{"formula": "Mo((CH3)3CN)2Cl2 adsorbed on Mo(110) precovered with 6.8 N per nm²", "case": "slab area 1.75 × 10⁻¹⁴ cm² per cell", "xc": "optB88-vdW//rev-vdW-DF2", "remark": "the same calculation in rev-vdW-DF2 missed its lab check on clean surfaces; the surface itself rearranges; the layer rearranges into a higher form than its reference, and a lower one may exist; it may split as it lands; an adsorbed state may be short-lived", "change in adsorption energy relative to the clean surface (positive = weaker binding) [eV]": 2.14}
{"formula": "Si-precovered Ru(0001) slab (15.7 Si atoms/nm²) with adsorbed Ru(acac)3", "case": "1.59 nm² cell, acac: acetylacetonate", "xc": "r2SCAN+rVV10//rev-vdW-DF2", "remark": "the same calculation in rev-vdW-DF2 missed its lab check on clean surfaces; the search may have missed a lower arrangement of the layer; it binds differently on the clean surface", "change in adsorption energy relative to the clean surface (positive = weaker binding) [eV]": 2.72}
{"formula": "NH3 adsorbed on Rh(111) precovered with 1.3 acac per nm²", "case": "1.57 nm² cell, acac: acetylacetonate", "xc": "optB88-vdW//rev-vdW-DF2", "remark": "the same calculation in rev-vdW-DF2 missed its lab check on clean surfaces; the clean surface's cell may differ in width", "change in adsorption energy relative to the clean surface (positive = weaker binding) [eV]": -0.17}